Calculated properties

Task: estimate the LAK result for a Mo(110)/amorphous SiO₂/Mo(110) structure with its oxygen content raised by 1.8 atoms per nm² (interface no. 2) (remark: one small model of the interface; the same calculation in HSE06 failed its lab check).
Answer: barrier for electron emission from the metal Fermi level to the oxide conduction band edge 2.32 eV

Q: What does PBEsol give for a-Al₂O₃ sandwiched between two TiN(001) electrodes (interface no. 1) (remark: one small model of the interface; the same calculation in HSE06 failed its lab check)?
A: The barrier for electron emission from the metal Fermi level to the oxide conduction band edge is 0.03 eV.

Task: estimate the HSE06 result for a stack of amorphous HfO2 between TiN(111) electrodes with 5.2 more O per nm² (interface 1) (remark: one small model of the interface; run without spin; this method failed its lab check).
Answer: barrier for electron emission from the metal Fermi level to the oxide conduction band edge 0.58 eV

Task: estimate the PBEsol result for a stack of monoclinic HfO2(001) between TaC(001) electrodes (interface 1) (remark: one small model of the interface; the same calculation in HSE06 failed its lab check).
Answer: barrier for electron emission from the metal Fermi level to the oxide conduction band edge 0.45 eV

Task: estimate the LAK result for a-Al₂O₃ sandwiched between two W(110) electrodes (interface no. 2) (remark: one small model of the interface; the same calculation in HSE06 failed its lab check).
Answer: barrier for electron emission from the metal Fermi level to the oxide conduction band edge 1.17 eV

Task: estimate the PBEsol result for a stack of monoclinic HfO2(010) between W(110) electrodes (interface 1) (remark: one small model of the interface; the same calculation in HSE06 failed its lab check).
Answer: barrier for electron emission from the metal Fermi level to the oxide conduction band edge 0.79 eV

Q: What does LAK give for a-Ta₂O₅ sandwiched between two TiN(001) electrodes (interface no. 2) (remark: one small model of the interface; the same calculation in HSE06 failed its lab check)?
A: The barrier for electron emission from the metal Fermi level to the oxide conduction band edge is 0.65 eV.

Task: estimate the r2SCAN result for a-Al₂O₃ sandwiched between two Mo(110) electrodes (interface no. 2) (remark: one small model of the interface; the same calculation in HSE06 failed its lab check).
Answer: barrier for electron emission from the metal Fermi level to the oxide conduction band edge 1.39 eV

Task: estimate the PBEsol result for a stack of orthorhombic Hf0.5Zr0.5O2 between W(001) electrodes with 6.0 more O per nm² (interface no. 1) (remark: one small model of the interface; the same calculation in HSE06 failed its lab check).
Answer: barrier for electron emission from the metal Fermi level to the oxide conduction band edge 1.06 eV

Q: What does HSE06 give for a stack of amorphous ZrO₂ between TiN(001) electrodes with 5.2 extra O atoms/nm² (interface no. 1) (remark: one small model of the interface; this method failed its lab check)?
A: The barrier for electron emission from the metal Fermi level to the oxide conduction band edge is 2.13 eV.

Task: estimate the HSE06 result for a-Al₂O₃ sandwiched between two Ru(0001) electrodes (interface no. 1) (remark: one small model of the interface; run without spin; this method failed its lab check).
Answer: barrier for electron emission from the metal Fermi level to the oxide conduction band edge 2.42 eV

Q: What does PBEsol give for a stack of orthorhombic Hf0.5Zr0.5O2 between TiN(111) electrodes with 5.6 more O per nm² (interface 1) (remark: one small model of the interface; the same calculation in HSE06 failed its lab check)?
A: The barrier for electron emission from the metal Fermi level to the oxide conduction band edge is 0.09 eV.